r²SCAN+rVV10 run on amorphous Si3N4 surface bearing 4.3 F nm⁻² and 4.3 NH nm⁻², Br atom (no bond to the surface; accepting 2 H bonds from N) of reacted HBr (split into Br (with no bond to the surface) and H (on N)), areal coverage of 0.86 per square nanometer (remark: one small patch, and a learned potential made the glass; the surface is metastable, as it has a lower form; other products may be lower) finished: shortest hydrogen-bond length from H to its acceptor (accepted from N) = 1.98 Å, height above the adsorbate-free surface's top heavy atom = 0.8 Å
r²SCAN+rVV10 run on Si(111), with one OH on each top Si atom, Cl atom (no bond to the surface; accepting 3 H bonds from O) of reacted ZrCl4 (split into Cl3Zr (on O) and Cl (with no bond to the surface)), coverage 0.87 per nm² (remark: an idealized termination; other products may be lower) finished: shortest hydrogen-bond length from H to its acceptor (accepted from O) = 1.74 Å, height above the adsorbate-free surface's top heavy atom = 1.3 Å